Calculated properties

At the vdW-DF2 level, Mn$_{3}$B$_{2}$O$_{6}$ (space group Pnnm) (remark: not the ground state) shows a largest single-site spin moment (m$_{max}$) of 4.506 μB.

According to r2SCAN, the (110) intermetallic Ti$_{3}$Ru$_{2}$ surface (space group P4/mmm) (4.3 Å film) has a density of states N(E) averaged over approximately E$_{F}$ ± 0.2 eV of 0.718 states/eV per atom.

According to HSE06, the (100) surface of RbAgGaF6 (space group C2) (11.5 Å film) (remark: doubtful: it includes the strain energy of another functional's geometry) has a surface energy σ of 0.2 J/m2.

At the PBEsol level, RhSn4 (space group Ccce) (remark: without LO-TO splitting) shows a highest Γ-point phonon frequency of 188 cm-1.

According to HSE06, Ni substituting for Ta in wolframite-type GaTaO4 (space group P2/c) (1 in 4) (remark: doubtful: it includes the strain energy of another functional's geometry) has a substitution energy of 11.1 eV.

At the HSE12s level, F-site H (H$_{F}$) (site 1 of 2) in Cd$_{4}$OF$_{6}$ (space group P4$_{2}$/nmc) (1 in 24) shows a calculated largest spacing between adjacent energy levels near the Fermi level of 3.789 eV and a calculated HOMO-LUMO energy gap ΔE$_{HL}$ of 3.789 eV.

At the r2SCAN level, a neutral Cu vacancy (V$_{Cu}$) in intermetallic Rh$_{3}$Cu (space group I4/mmm) (32-atom cell, Cu-rich) shows a formation energy of 1.5 eV.

According to r2SCAN, a slab cut parallel to the (110) plane of ruthenium cobalt nickel silicide Ru$_{2}$Co$_{2}$NiSi$_{10}$ (about 9 Å thick (on the ordered crystal's own axes), with V for the outermost Co) has a net magnetic moment μ of 0.1 μ_B/atom.

At the PBEsol level, the rubidium ruthenium iodide Rb$_{2}$RuI$_{6}$ (space group Fm-3m) shows an incompressibility of 15 GPa.

At the r2SCAN level, intermetallic ScCuAg$_{4}$ (space group R3m) (remark: doubtful: the cell and its end members may not have kept one structure) shows an enthalpy of mixing ΔH$_{mix}$ from the F-43m end members ScCu$_{5}$ and ScAg$_{5}$ of 7.842 meV atom⁻¹.

At the r2SCAN level, a neutral Ga vacancy (V$_{Ga}$) (4-fold site) in intermetallic Ca$_{2}$ZnGa$_{3}$Al$_{4}$ (space group P-4m2) (30-atom cell, from the pure elements) shows a formation energy of 1.1 eV.

At the HSE06+D3(BJ) level, HfNbSeSTe$_{2}$ (space group P1) shows a calculated VBM–CBM gap of 0.0 eV.

According to r2SCAN, the (001) intermetallic BaIrIn$_{2}$ surface (space group Cmcm) (12.1 Å film) has a ⟨d$_{NN}$⟩ of 2.818 angstrom, a z$_{max}$ − z$_{min}$ of the slab's atomic positions of 10.91 angstrom and a smallest interatomic separation of 2.669 angstrom.

According to r2SCAN+D3(BJ)-ATM, a neutral Ti vacancy (V$_{Ti}$) in barium titanium tin oxide Ba$_{2}$TiSnO$_{6}$ (space group Fm-3m) (40-atom cell) has a net spin magnetization integrated over the cell of 4 μB and a largest single-site spin moment (m$_{max}$) of 0.383 μB.

According to TM, Y2NbVSe8 (space group I-4) has an electron effective mass of 1.31 m0.

According to PBEsol, a neutral Ti vacancy in Mg2TiGa (space group P4/mmm) (32-atom cell) has a density of states N(E) averaged over approximately E$_{F}$ ± 0.4 eV of 0.593 states/eV per atom.

At the PBEsol level, a neutral Sr vacancy in Sr2MnFeO6 (space group P4/mmm) (40-atom cell) shows a density of states N(E) averaged over approximately E$_{F}$ ± 0.4 eV of 0.408 states/eV per atom, a degree of spin polarisation around E$_{F}$ of 42.21 %, a net spin magnetization integrated over the cell of 25.28 μB and a largest single-site spin moment (m$_{max}$) of 2.586 μB.

At the mBEEF level, Gd substituting for Hf in HfSi2 (space group C2/c) (1 in 10) shows a density of states N(E) averaged over approximately E$_{F}$ ± 0.4 eV of 0.206 states/eV per atom, a degree of spin polarisation around E$_{F}$ of -2.18 %, a net spin magnetization integrated over the cell of 7.041 μB and a largest single-site spin moment (m$_{max}$) of 6.903 μB.

According to PBEsol, a (100)-oriented surface of calcium cobalt manganese germanide CaCoMnGe$_{2}$ (space group I-4m2) (5.9 Å film) has a net magnetic moment μ of 0.7 μ_B/atom.

At the LDA level, a (11-20)-oriented surface of hafnium tungsten titanium carbide Hf$_{2}$WTiC$_{4}$ (space group R3m) (6.3 Å film) shows a work function Φ of 3.6 eV.

According to HSE06, the (110) surface of Nb5S2 (space group I4/mmm) (9.5 Å film) has a calculated VBM–CBM gap of 0.0 eV.

At the HSE06 level, a (11-20)-oriented surface of platinum palladium germanide Pt$_{2}$PdGe$_{4}$ (space group R-3m) (9.9 Å film) shows a work function Φ of 4.7 eV.

At the PBEsol level, a (100)-oriented surface of zirconium gallium selenide ZrGaSe (space group P4/nmm) (3.7 Å film) shows a density of states N(E) averaged over approximately E$_{F}$ ± 0.2 eV of 0.509 states/eV per atom.

According to PBEsol, the (10-11) surface of PtAg (space group R-3m) (4.8 Å film) has a calculated VBM–CBM gap of 0.0 eV.